First-principles data

## initially bare amorphous HfO2 surface with O replaced by 2 Cl (5.0 per nm²), recoil ejection of HfCl4 from the surface, kick along the outward normal to the group HfCl4 as a whole with ligands that it shared with its neighbours, which has 1 Hf-O, 1 Hf-Cl and 1 Cl-Hf bonds to the surface and whose Hf lies 1.94 Å below the highest atom, 1.19 nm² cell at 0 K, one trajectory after a recoil of 2.581 eV
r2SCAN molecular dynamics results
remark: may be off, as the trajectory didn't conserve energy well; a learned potential made the glass
pull-back force on HfCl4 at 44.04 fs: 2.17 eV/Å
pull-back force on HfCl4 at 104.04 fs: 0.26 eV/Å
pull-back force on HfCl4 at 170.04 fs: 0.92 eV/Å
pull-back force on HfCl4 at 254.04 fs: 0.29 eV/Å
pull-back force on HfCl4 at 353.03 fs: 0.10 eV/Å
pull-back force on HfCl4 at 458.03 fs: 0.11 eV/Å